First-principles data

[GGA-PBEsol] α-cristobalite SiO2(101) with 4.9 single silanols per nm², band of the O-H stretch of weakly hydrogen-bonded OH bonded to Si (the higher in wavenumber of 2 such; 2 modes per cell) at the reacting site before the step O-H* + SiMe3(NC4H8) → O-SiMe2(NC4H8)* + CH4, 1.6 nm² cell (remark: not checked against measurements; rough, from few k-points): infrared intensity per cell, sum of the two in-plane polarizations = 790 km/mol
[GGA-PBEsol] amorphous InGaZnO4 with 6.9 OH per nm², band of the Ga-O stretch of OH bonded to Ga (2 modes per cell) at the reacting site after the step O-HfCl3* + H2O → O-HfCl2(OH)* + HCl (earlier: HfCl4 binds at O-H and loses Cl as HCl), 1.2 nm² cell (remark: not checked against measurements; one small patch, and a learned potential made the glass; other bonds also changed, which the equation doesn't show; the product may have lower forms; rough, from few k-points): infrared intensity per cell, sum of the two in-plane polarizations = 210 km/mol
[r²SCAN+rVV10] β-Si3N4(0001) covered with NH2 (6.0 nm⁻²) and NH (6.0 nm⁻²), band of the symmetric N-H stretch of NH2 bonded to Si (one mode per cell) at the reacting site before the step N-HfCl3* + N2H4 → N-HfCl2(NHNH2)* + HCl (earlier: HfCl4 binds at N-H and loses Cl as HCl), 1.5 nm² per periodic cell (remark: not checked against measurements): integrated IR absorption intensity per cell, polarised along the surface normal = 3.0 km/mol
[rev-vdW-DF2] Si(110) slab with H atoms on the remaining surface sites, band of the Si-H stretch of SiH bonded to three Si (the higher in wavenumber of 2 such; 3 modes per cell) at the reacting site after the step GaCl3(g) → GaCl2* + Cl* (at two bonded surface atoms (bare Si and bare Si)), 1.3 nm² per periodic cell (remark: not checked against measurements; the product may have lower forms): integrated IR absorption intensity per cell, polarised along the surface normal = 10 km/mol